* surface reaction Al(CH₃)I_ads → Al(CH₃)_ads + I_ads on single-crystal Mo(111): RPBE//rev-vdW-DF2 (remark: no saddle, as the path falls straight to the products) activation energy along the proposed path, from the adsorbed reactant 0.10 eV
* the reaction Co(tmeda)(C2H5)Cl* → Co(tmeda)Cl* + C2H5* on Al/Co-terminated CoAl(110), tmeda: tetramethylethylenediamine: RPBE//rev-vdW-DF2 (remark: the program warned about an electronic state; a lower path, on which other bonds change too, may exist; no saddle, as the path falls straight to the products) activation energy along the proposed path, from the adsorbed reactant 0.12 eV
* conversion of adsorbed Mo(NH₃)F to adsorbed Mo(NH₂)(HF) on Mo/N-terminated β-Mo₂N(001): RPBE//rev-vdW-DF2 (remark: probably too high; no saddle, and the path may rise further) activation energy along the proposed path, from the adsorbed reactant 1.63 eV
* CHCHCCCH* → CHCHC* + CHC* on Ni/Si-terminated NiSi(111): rev-vdW-DF2 (remark: this method missed its lab check; no saddle was found on the path) activation energy along the proposed path, from the adsorbed reactant 1.77 eV
* the reaction Al(CH3CH(CH2)CH3)(Cp)* → Al(Cp)* + CH3CH(CH2)CH3* on Al-terminated γ-TiAl(110): optB88-vdW//rev-vdW-DF2 (remark: the same calculation in rev-vdW-DF2 missed its lab check; no saddle, as the path falls straight to the products) activation energy along the proposed path, from the adsorbed reactant 0.03 eV
* the reaction Ni(cyclo[C(CHCH3)CHCHCHCH])(EtCp)* → Ni(EtCp)* + cyclo[C(CHCH3)CHCHCHCH]* on Al/Ni-terminated NiAl(110): rev-vdW-DF2 (remark: this method missed its lab check; no saddle, as the path falls straight to the products) activation energy along the proposed path, from the adsorbed reactant 0.18 eV
* reaction Ru(C2H5)(Cp)* → Ru(Cp)* + C2H5* on Ru(0001): r2SCAN+rVV10//rev-vdW-DF2 (remark: the same calculation in rev-vdW-DF2 missed its lab check; no saddle, as the path falls straight to the products) activation energy along the proposed path, from the adsorbed reactant 0.19 eV
* surface reaction CHOH_ads → COH_ads + H_ads on single-crystal Rh(211): rev-vdW-DF2 (remark: this method missed its lab check; no saddle, as the path falls straight to the products) activation energy along the proposed path, from the adsorbed reactant 0.43 eV
* surface reaction WOCl₂_ads → WCl₂_ads + O_ads on single-crystal W(110): r2SCAN+rVV10//rev-vdW-DF2 (remark: the same calculation in rev-vdW-DF2 missed its lab check; no saddle, as the path falls straight to the products) activation energy along the proposed path, from the adsorbed reactant 0.29 eV